First-principles data

With transition-state theory on HSE06-D3(BJ)//r2SCAN+rVV10, we obtain for the reaction [C5H7O2]* + Mo(PhEt)2 → [C5H7O2]Mo(PhEt)* + PhEt (Mo(PhEt)2 = bis(ethylbenzene)molybdenum) at a full inhibitor layer of acetylacetone (enol) (bound by Hacac + OH* → C5H7O2* + H2O; 3.6 per nm²) on non-crystalline Al2O3 with 7.2 surface OH groups per square nanometer (1.11 nm² surface unit cell, gas-phase pressure of 10 Pa) (remark: not checked against measurements; from a constrained structure, not a true saddle; one patch of a glass that a learned potential made; the slab has a lower form; the top may be a constrained point on the way into the layer; the true top may be higher; with estimated vibrations) a lg of the reactive collision probability at the surface at 250 °C of -25.3.

With transition-state theory with Eckart tunneling on ωB97M-V//ωB97X-D3(BJ), we obtain for the gas-phase reaction Si(CH3)3(NHSi(CH3)3) + Si(NH2)4 → Si(CH3)3(NHSi(NH2)3) + Si(CH3)3(NH2) (second reactant: a molecular model of an amino group; surface modeled: silicon nitride) (remark: not checked against measurements) a log10 of the per-collision reaction probability at 100 °C in the high-pressure limit of -29.5, a log10 of the per-collision reaction probability at 200 °C in the high-pressure limit of -24.8, a log10 of the per-collision reaction probability at 300 °C in the high-pressure limit of -21.7 and a log10 of the per-collision reaction probability at 400 °C in the high-pressure limit of -19.6.